Simulation summary

Crystal	Symmetry	Case	Theory	Remark	Result
hexagonal KYO2	P63/mmc, #194	-	DFT (LDA)	-	formation energy -3.09 eV per atom
orthorhombic V2SnWS8	Pmm2, #25	-	HISS	-	magnetic moment 0.18 μB per atom
tetragonal CuCd2GaO4	I-42m, #121	-	DFT-r2SCAN	-	density 6.322 g/cm³; mean distance to the nearest neighbour 1.974 Å; lattice constant a 4.848 Å; lattice constant c 9.435 Å; mean distance from the Cu site to its 4 nearest neighbours 2.106 Å
tetragonal Au4BP	P4/mmm, #123	-	DFT-r2SCAN	-	density 13.72 g/cm³; mean distance to the nearest neighbour 2.471 Å; lattice constant a 4.014 Å; lattice constant c 6.232 Å; mean distance from the Au site to its 10 nearest neighbours 2.776 Å
orthorhombic TiSi3C4	Amm2, #38	+0.75% axial strain in the [010] direction	DD-r2SCANH	-	theoretical band gap 2.36 eV
AuGeTaO5	C2/c	-	r2SCAN+D3(BJ)-ATM	-	theoretical smallest direct gap 1.925 eV
tetragonal AgTlS2	P-4m2, #115	-	DFT-PBEsol	-	volume 24.9 Å³ per atom
monoclinic La4NiPt3Si4	C2, #5	under 1.5 GPa pressure	DFT-r2SCAN	without LO-TO splitting	highest zone-center phonon 334 cm⁻¹